- NiSi64 in #166, anion: Si: r2SCAN energy of hydrolysis to SiH4 -1.74 eV per H₂O
- Hf2CoSi2 in #12, anion: Si: r2SCAN energy of hydrolysis to SiH4 -2.01 eV per H₂O